- orthorhombic SrCuO2, Ag_Sr, 1/8 substitution: HSE06 energy of substitution 5.61 eV